Crystal & Symmetry & Case & Method & Remark & Formation energy [eV] \\
\hline
Y6Se2S3 & P-1 & neutral Se-on-Y antisite (next to 3 S and 3 Se), 33-atom cell, from the pure elements & r2SCAN & - & 2.59 \\
NaIO$_{3}$ & Pnma, orthorhombic & neutral vacant Na site, relative to the pure elements, supercell of 40 atoms & r2SCAN+D3(BJ) & - & 5.58 \\
KMgBi & P4/nmm, tetragonal & neutral vacant Mg site, relative to the pure elements, supercell of 24 atoms & PBEsol & doubtful & 2.07 \\
YAgS2 & Pnma & neutral Ag vacancy, 32-atom cell, from the pure elements & HSE06 & doubtful: it includes the strain energy of another functional's geometry & 1.59 \\
Zr4InSiC2 & P-6m2 & Zr_{In}^{×} center, 32-atom supercell, elemental reference states & r2SCAN & - & 1.31 \\
Ca$_{2}$Rh$_{4}$InGa$_{3}$ & P-4m2, tetragonal & neutral vacant Ga site (5-fold site), relative to the pure elements, supercell of 30 atoms & HSE06 & doubtful: it includes the strain energy of another functional's geometry & 2.96 \\
Zr$_{2}$TiPd$_{2}$Ni$_{2}$As$_{4}$ & P1, triclinic & neutral Ni interstitial, relative to the pure elements, supercell of 33 atoms & HSE06 & doubtful: it includes the strain energy of another functional's geometry & -0.02 \\
SnPtS3Se & C2/m & neutral Pt-on-Sn antisite (next to 4 S and 2 Se), 48-atom cell, from the pure elements & r2SCAN+SOC & doubtful: it includes the strain energy of another functional's geometry & -0.05 \\
Ir4Ga3Al & P4/mmm & neutral Al-on-Ga antisite (site 1 of 2), 32-atom cell, from the pure elements & r2SCAN+SOC & doubtful: it includes the strain energy of another functional's geometry & -1.12 \\
CuPS & Pnma, orthorhombic & neutral S interstitial, relative to the pure elements, supercell of 24 atoms & LDA & doubtful: it includes the strain energy of another functional's geometry & 1.01 \\
Nb$_{15}$In & Pm-3m, cubic & neutral N interstitial, 32-atom supercell, Nb-rich conditions & r2SCAN & - & -2.31 \\
Ta$_{4}$IrCo & P4/mcc, tetragonal & neutral vacant Ta site, relative to the pure elements, supercell of 24 atoms & N12 & doubtful: it includes the strain energy of another functional's geometry & 3.88 \\
Ga$_{8}$Te$_{4}$SeS$_{3}$ & Pm, monoclinic & neutral vacant Ga site (site 7 of 8), relative to the pure elements, supercell of 32 atoms & r2SCAN+D4+SOC & doubtful: it includes the strain energy of another functional's geometry & 2.03 \\
YNi$_{6}$Ge$_{6}$ & P-31m, trigonal & neutral vacant Ni site, relative to the pure elements, supercell of 39 atoms & BEEF-vdW & doubtful: it includes the strain energy of another functional's geometry & 0.85 \\
Ba$_{2}$Cd$_{2}$Sb$_{3}$ & C2/m, monoclinic & neutral vacant Ba site (10-fold site), relative to the pure elements, supercell of 28 atoms & PET-OMat-S (machine-learned potential) & - & 3.50 \\
Ca$_{2}$Pt$_{3}$InGa$_{4}$ & P-4m2, tetragonal & neutral vacant Pt site (8-fold site), relative to the pure elements, supercell of 30 atoms & PET-OMat-S (machine-learned potential) & - & 1.69 \\
GeSi$_{2}$ & P6$_{3}$/mmc, hexagonal & neutral vacant Si site (next to 4 Si), 36-atom supercell, Si-rich conditions & PET-OMat-S (machine-learned potential) & - & 3.47 \\
GeSi$_{13}$ & C2, monoclinic & neutral Ge antisite on the Si site (site 2 of 7), 56-atom supercell, Ge-rich conditions & PET-OMat-S (machine-learned potential) & - & 0.07 \\
MgSc$_{2}$ZrO & P4/mmm, tetragonal & neutral vacant Zr site, relative to the pure elements, supercell of 40 atoms & r2SCAN+SOC & - & 1.34 \\
Al7P2As5 & Cm & neutral As vacancy (site 3 of 5), 42-atom cell, from the pure elements & HSE06 & doubtful: it includes the strain energy of another functional's geometry & 4.46 \\
In$_{5}$Ga$_{2}$Te$_{5}$Se$_{2}$ & P1, triclinic & neutral vacant In site (site 2 of 5), relative to the pure elements, supercell of 42 atoms & PET-OMat-S (machine-learned potential) & - & 0.56 \\
AgCrTiS$_{4}$ & P2, monoclinic & neutral vacant S site (next to 2 Ag, 1 Cr and 2 Ti), relative to the pure elements, supercell of 28 atoms & HSE06 & doubtful: it includes the strain energy of another functional's geometry & 2.07 \\
Mg$_{2}$Pt$_{6}$B & P4/mmm, tetragonal & neutral O interstitial, relative to the pure elements, supercell of 36 atoms & r2SCAN+rVV10 & - & -0.45 \\
AuCu$_{7}$ & Fm-3m, cubic & neutral Cu antisite on the Au site, 32-atom supercell, Cu-rich conditions & SOGGA & - & 0.04 \\
InGa$_{5}$P$_{5}$As & Cm, monoclinic & neutral P antisite on the Ga site (site 2 of 5), relative to the pure elements, supercell of 36 atoms & HSE06 & doubtful: it includes the strain energy of another functional's geometry & 2.73 \\
La$_{6}$In$_{2}$Al & P31m, trigonal & neutral vacant In site, relative to the pure elements, supercell of 27 atoms & HSE06 & doubtful: it includes the strain energy of another functional's geometry & 1.53 \\
CsInBr$_{3}$ & R-3, rhombohedral & neutral In interstitial, relative to the pure elements, supercell of 30 atoms & HSE06 & doubtful: it includes the strain energy of another functional's geometry & 1.33 \\
InGa$_{3}$As$_{4}$ & P3m1, trigonal & neutral vacant In site, relative to the pure elements, supercell of 32 atoms & r2SCAN & doubtful & 2.99 \\
W3VS5Se3 & P3m1 & neutral S vacancy (site 5 of 5), 36-atom cell, from the pure elements & r2SCAN & doubtful: it includes the strain energy of another functional's geometry & 3.42 \\
TlCdZrF$_{7}$ & Cmcm, orthorhombic & neutral Tl antisite on the Zr site, relative to the pure elements, supercell of 40 atoms & LDA & doubtful: it includes the strain energy of another functional's geometry & 12.12 \\
Ti$_{4}$Rh$_{3}$ & R-3, rhombohedral & neutral Rh antisite on the Ti site (next to 7 Rh and 1 Ti), 28-atom supercell, Rh-rich conditions & HSE06 & doubtful: it includes the strain energy of another functional's geometry & -1.92 \\
MnFe$_{3}$Co & I4mm, tetragonal & neutral vacant Fe site (next to 4 Co and 4 Fe), relative to the pure elements, supercell of 25 atoms & PBEsol & - & 2.13 \\